First-principles data

Ti8FeRh3 (P4/mmm) | r2SCAN | net magnetization 0.01 μB/atom
Y5Si2As2 (Cmce) | r2SCAN | bare conduction-electron plasma energy E_p 2.12 eV | minimum Drude plasma frequency over polarization directions 1.65 eV | lowest plasmon frequency 15.27 eV | solar absorptivity of the opaque material 58 % | daylight transmittance of a 10 nm film 34 % | spectral width of the indefinite-permittivity range 0.00 eV
C6H9N15O4 (P-1) | r2SCAN+rVV10 shifted to the HSE06 gap | refractive index in the long-wavelength limit 1.85 | electronic dielectric constant 3.41 | refractive index n (λ = 589 nm) 1.93 | long-wavelength birefringence 0.384 | birefringence value (Δn) at λ = 589 nm 0.436 | threshold energy for direct absorption of 1 per micrometer 3.26 eV
Ta6VMo (I4/mmm) | r2SCAN | compression modulus 199 GPa
AgIn6Sn2 (C2/m) | r2SCAN | ħω_p 6.36 eV | Fermi-surface rms average of v_F 10.0 ×10⁵ m/s | figure of merit ρ_0λ 13.0 ×10⁻¹⁶ Ω m² | smallest intraband plasma frequency 5.23 eV | ħω_p (max) 7.22 eV | resistivity × MFP along the best axis 10.5 ×10⁻¹⁶ Ω m²
HfTi2Ru (P4/mmm) | r2SCAN | mean Bader atomic volume of hafnium 22.2 Å³ | mean Bader atomic volume of titanium 11.8 Å³ | mean Bader atomic volume of ruthenium 21.8 Å³
La5Sn3O (P63/mcm) | r2SCAN | heat of formation -1.39 eV per atom
CsBi2Br7 (P-1) | r2SCAN shifted to the HSE06 gap + spin-orbit coupling | index of refraction at 24° to the a-axis for a wavelength of 589 nm 2.39 | refractive index at 31° from [001] at a wavelength of 589 nm 2.42 | refractive index at 589 nm in a direction 35° from the b axis 2.43
BaZnGe (P-6m2) | r2SCAN | absorption cross section per unit volume of a small sphere in water from 400 to 700 nm 13 μm²/μm³ | absorption cross section per unit volume of a small sphere in water from 700 to 1350 nm 4.1 μm²/μm³
SmBi2O4Cl (P4/mmm) | r2SCAN | G-modulus 37.4 GPa | E-modulus 96.2 GPa | Poisson's ratio 0.29 | volumetric mass density 8.07 g/cm3 | inverse volume compressibility 67.6 GPa | universal anisotropy 2.3
Rh3IrAl4 (Pmmm) | r2SCAN | heat of formation -1.14 eV per atom
TaH6C2O2Br3 (P-1) | r2SCAN+rVV10 | number of electrons in occupied 2p states per O atom 4.7 | band center ε_2p − E_VBM of occupied O states -4.46 eV | number of electrons in occupied 4p states per Br atom 5.3 | band center ε_4p − E_VBM of occupied Br states -1.32 eV